At the rVV10 level, Bi$_3$SbTe$_6$ (space group Cm) (remark: doubtful: it includes the strain energy of another functional's geometry) shows a formation energy of -0.17 eV/atom.
At the MACE-MPA-0 (machine-learned potential) level, FeS (space group Pnma) shows a formation energy of -0.29 eV/atom. When FeS (α, P-62c) is measured, the formation enthalpy is -95.1 kJ/mol.
At the PET-OMAD-S+D3(BJ) (machine-learned potential) level, a two-dimensional (2D) nanosheet of BiSbSe$_2$Te (space group R3m) (1 layer) shows a formation energy of -0.11 eV/atom.
According to PET-OMat-S (machine-learned potential), Ta2W2Mo (space group Cm) has a formation energy of -0.09 eV/atom.
At the DFT-PBE level, IrTaSi$_2$ (space group Pmn2$_1$) shows a formation energy of -0.39 eV/atom.
According to revPBE, monoclinic WNiO$_4$ (remark: doubtful: it includes the strain energy of another functional's geometry) has a formation energy of -1.59 eV/atom. In experiments on WNiO4 (P2/c), the formation enthalpy is -270.9 kcal/mol (298 K).
At the PW91 level, wurtzite MgTe (remark: doubtful: it includes the strain energy of another functional's geometry) shows a formation energy of -0.91 eV/atom. Measurements on it find a formation enthalpy of -208 kJ/mol (wurtzite (B4), 298 K).
According to TPSS, Hf8AlGe3 (space group P422) (remark: doubtful: it includes the strain energy of another functional's geometry) has a formation energy of -0.62 eV/atom.